Calculated properties

[DFT (r2SCAN)] orthorhombic SrCaAuSi₃ in #69: nearest-neighbour spacing d(Si–Si) = 2.32 angstrom, dNN(Au–Si) = 2.43 angstrom, dNN(Ca–Si) = 3.23 angstrom, dNN(Sr–Au) = 3.30 angstrom
[DFT (r2SCAN)] tetragonal Nb₂Co₂AlBi in #122: dNN(Nb–Co) = 2.44 angstrom, dNN(Co–Al) = 2.50 angstrom, dNN(Co–Bi) = 2.61 angstrom
[DFT (r2SCAN)] Mg4Ag3Zn in R-3m: dNN(Mg–Ag) = 2.85 angstrom, dNN(Mg–Zn) = 2.85 angstrom
[DFT (r2SCAN)] orthorhombic Fe₁₄CoZn in #65: dNN(Fe–Co) = 2.46 angstrom, nearest-neighbour spacing d(Fe–Fe) = 2.46 angstrom, dNN(Fe–Zn) = 2.48 angstrom
[DFT (r2SCAN)] monoclinic CsC₃ON₃ in #14: dNN(C–N) = 1.16 angstrom, dNN(O–N) = 1.25 angstrom, dNN(Cs–O) = 3.08 angstrom
[r²SCAN+rVV10] LaCuBr4 in C2/c: dNN(Cu–Br) = 2.41 angstrom, dNN(La–Br) = 2.96 angstrom
[r²SCAN+rVV10] monoclinic Cs₂Hg₂Te₂S in #12: dNN(Hg–S) = 2.51 angstrom, dNN(Hg–Te) = 2.83 angstrom, dNN(Cs–S) = 3.38 angstrom
[DFT (r2SCAN)] tetragonal MgIr₃In₂ in #123: dNN(Mg–Ir) = 2.72 angstrom, dNN(Ir–In) = 2.75 angstrom